Calculated properties

Crystal & Space group & System & Method & Remark & Result & measured \\
\hline
titanium gold nitride (Ti$_{4}$Au$_{8}$N$_{3}$) & P$\bar{3}$m1 & - & DFT-r2SCAN & - & ΔH$_{f}$ -0.86 eV per atom & - \\
calcium mercury oxide (CaHgO$_{2}$) & R$\bar{3}$m & - & DFT-r2SCAN & - & atomic volume 17.2 Å³ per atom & - \\
Sr3TeS2 & P-3m1 & - & r2SCAN+rVV10 & - & total magnetic moment per atom 0.00 Bohr magnetons per atom & - \\
gadolinium indium gallium arsenide (GdIn$_{17}$Ga$_{18}$As$_{36}$) & P$\bar{4}$m2 & - & r2SCAN+rVV10 & - & K$_{0}$ 65 GPa & - \\
Co-Sn compound Co$_{2}$Sn$_{13}$ & P$\bar{1}$ & (20$\bar{1}$) surface plane, treated as non-magnetic & DFT-r2SCAN & - & surface energy 0.56 J/m^2 & - \\
Sc-Fe-Co-Pt compound ScFe$_{2}$Co$_{4}$Pt$_{9}$ & P4/mmm & - & DFT-r2SCAN & - & atomic volume 14.2 Å³ per atom & - \\
ordered Hf$_{1.5}$Ti$_{0.5}$O$_{3}$ & Cmm2 & - & DFT-r2SCAN & - & maximum local moment m$_{max}$ 0.55 Bohr magnetons; J$_{s}$ 0.00 T; absolute value of the spin polarization at E$_{F}$ 0.00 %; ferromagnetic stabilization energy relative to the lowest competing magnetic order -30.8 meV per magnetic atom & - \\
hafnium vanadium oxide (HfV$_{11}$O$_{30}$) & Pm & - & r2SCAN+U & the magnetic order is undecided & total magnetic moment per atom 0.02 Bohr magnetons per atom & - \\
cobalt palladium tantalum selenide (Co$_{2}$PdTa$_{4}$Se$_{12}$) & C2/m & - & r2SCAN+rVV10 & - & total magnetic moment per atom 0.00 Bohr magnetons per atom & - \\
NiAs-type magnesium telluride & P6$_{3}$/mmc & treated as non-magnetic & r2SCAN+rVV10 & - & ΔH$_{f}$ -1.01 eV per atom & MgTe (wurtzite, P63mc): formation enthalpy = -209.3 kJ/mol (298 K) \\
RhPdCu2ZnAl3 & R3m & - & DFT-r2SCAN & - & ρ 7.56 g/cm3; ΔE vs. competing phases 50 meV/atom; atomization energy per atom 4.28 eV per atom; DOS(E$_{F}$) 0.27 per eV per atom & - \\
calcium tantalum nitride (Ca$_{2}$Ta$_{3}$N$_{6}$) & P6$_{3}$/mcm & (11$\bar{2}$2) surface plane & DFT-r2SCAN & perhaps lowered by a distortion & surface energy 0.41 J/m^2 & - \\
Zr$_{3}$Pt$_{2}$CuIn$_{2}$Sb & I$\bar{4}$m2 & (100) surface plane & DFT-r2SCAN & - & vacuum work function 3.96 eV & - \\
ordered Rb$_{2}$SrTa$_{1.5}$Nb$_{0.5}$O$_{7}$ & Amm2 & - & DFT-r2SCAN & - & ρ 6.33 g/cm3; ΔE vs. competing phases 0 meV/atom; atomization energy per atom 6.15 eV per atom & - \\
BaTi$_{2}$As$_{2}$O & P4/mmm & - & DFT-r2SCAN & - & weighted surface energy of the Wulff shape 0.85 J/m^2; Wulff shape flatness 1.52; elongation of the Wulff shape 1; particle sphericity from the Wulff construction 0.92; 5 nm particle formation energy -1.674 eV per atom & - \\
ordered ZnTe$_{0.8}$Se$_{0.2}$ & P3m1 & - & a fit to the RPA's screening (on r2SCAN's bands) & - & reciprocal screening length 1.18 Å⁻¹ & - \\
Co5Cu3Al7Si & R3m & neutral Co vacancy, Co-rich & DFT-r2SCAN & - & defect formation enthalpy ΔH$_{f}$ 0.27 eV & - \\
palladium rhodium telluride (Pd$_{5}$RhTe$_{4}$) & C2 & (110) surface plane & DFT-r2SCAN & - & adsorption energy of intact H$_{2}$S (r²SCAN) -0.90 eV & - \\
molybdenum rhenium arsenide (MoRe$_{2}$As$_{7}$) & I4/mmm & (112) surface plane & DFT-r2SCAN & on (112), next to Mo & E$_{FS}$(H$_{2}$ dissociation, adjacent fragments, r²SCAN) -0.36 eV & - \\
lithium thorium zirconium telluride (Li$_{8}$Th$_{3}$ZrTe$_{12}$) & P2 & - & DFT-r2SCAN & - & shear modulus G 15 GPa; elastic modulus (E) 39 GPa & - \\
lithium actinium indium selenide (Li$_{2}$AcInSe$_{4}$) & P3$_{1}$21 & - & DFT-r2SCAN & - & ρ 5.19 g/cm3; ΔE vs. competing phases 70 meV/atom; atomization energy per atom 3.87 eV per atom & - \\
ZrAsP & C2/m & - & DFT-r2SCAN & - & ΔH$_{f}$ -0.87 eV per atom & - \\
magnesium aluminum telluride (MgAl$_{2}$Te$_{4}$) & I$\bar{4}$ & (100) surface plane, against: water & band alignment in G0W0 (on r2SCAN's bands) & about 0.4 eV less on a face of like energy & G₀W₀ ionisation potential (IP) 7.39 eV; E$_{vac}$ − E$_{CBM}$ (G_0W_0) 3.85 eV; G0W0 driving force for oxygen evolution at pH 7 2.14 eV & - \\
Li$_{4}$Mg$_{7}$Co$_{2}$Ni$_{12}$Cu$_{4}$Bi$_{16}$ & R$\bar{3}$m & - & DFT-r2SCAN & - & ΔH$_{f}$ -0.10 eV per atom & - \\
Hf-Cu-Pb compound Hf$_{8}$Cu$_{5}$Pb$_{2}$ & I4/mmm & - & DFT-r2SCAN & - & shear modulus G 44 GPa; elastic modulus (E) 116 GPa & - \\
Ti$_{3}$N$_{4}$H & Cm & - & DFT-r2SCAN & - & atomic volume 9.3 Å³ per atom & - \\
chromium hafnium oxide (Cr$_{2}$HfO$_{8}$) & P$\bar{3}$m1 & - & DD-r2SCANH with spin-orbit coupling & - & offset of the lowest direct gap above the band gap computed with DD-r²SCANH 0.09 eV & - \\
sodium molybdenum arsenide (NaMoAs) & R$\bar{3}$ & - & r2SCAN+rVV10 & - & total magnetic moment per atom 0.00 Bohr magnetons per atom & - \\
Ti-Ru-Ga compound TiRu$_{4}$Ga$_{5}$ & P4/nmm & (001) surface plane & DFT-r2SCAN & - & surface energy 1.06 J/m^2 & - \\
ScZr$_{2}$Ir$_{3}$SnTe$_{2}$ & Cm & (010) surface plane & DFT-r2SCAN & on (010), C next to Ir and Sc, H to Ir & energy barrier for dissociating gaseous CH$_{4}$ on the surface (r²SCAN) 0.30 eV; r2SCAN E$_{act}$ for CH$_{4}$_ads dissociation 0.58 eV; E$_{TS}$(CH$_{4}$ dissociation, r²SCAN) 0.30 eV; E$_{FS}$(CH$_{4}$ dissociation, adjacent fragments, r²SCAN) -0.60 eV & - \\
barium zirconium antimonide (BaZrSb$_{2}$) & I$\bar{4}$2d & - & HSE06+D3 & - & total magnetic moment per atom 0.00 Bohr magnetons per atom & - \\
Hf-Ti-Mo compound HfTiMo & P3m1 & (11$\bar{2}$0) surface plane & DFT-r2SCAN & - & vacuum work function 4.30 eV & - \\